Calculated properties

ordered Mg₀.₅Zn₀.₅Se (space group P3m1, No. 156); PET-OMat-S+D3(BJ) (machine-learned potential); formation energy -0.92 eV atom⁻¹
TaNbS₂Se₂ (space group C2/m, No. 12); DFT-LDA (remark: doubtful: it includes the strain energy of another functional's geometry); formation energy -1.01 eV atom⁻¹
FeB-type TiSi; DFT-LDA; formation energy -0.85 eV atom⁻¹; vs experiment: formation enthalpy = -39.2 kcal/mol, or -0.85 eV/atom (orthorhombic)
HfSn₂Se₆ (space group C2/m, No. 12), two-dimensional (2D) nanosheet, 1 ML; MACE-MPA-0 (machine-learned potential) (remark: doubtful: it includes the strain energy of another functional's geometry); formation energy -0.65 eV atom⁻¹
VBr₃, two-dimensional (2D) nanosheet; GGA-PBE; formation energy -1.02 eV atom⁻¹
LiBeP (space group P4/nmm, No. 129); GGA-PBE; formation energy -0.60 eV atom⁻¹
TaSnSe₄ (space group P2/m, No. 10); DFT-LDA (remark: doubtful: it includes the strain energy of another functional's geometry); formation energy -0.53 eV atom⁻¹
Au₂Hg₆S₃O (space group Pmm2, No. 25); DFT-LDA (remark: doubtful: it includes the strain energy of another functional's geometry); formation energy -0.05 eV atom⁻¹
CoWP (space group Pnma, No. 62); PET-OMat-S (machine-learned potential); formation energy -0.45 eV atom⁻¹
ordered PtGe₀.₁₂₅Si₀.₈₇₅ (space group Pm, No. 6); GGA-PBE; formation energy -0.64 eV atom⁻¹
GaScAl₂B₂N₆ (space group Cm, No. 8); GGA-PBEsol (remark: doubtful: it includes the strain energy of another functional's geometry); formation energy -1.07 eV atom⁻¹
HfZrSi₂O₈ (space group P2, No. 3); GGA-PBEsol; formation energy -3.03 eV atom⁻¹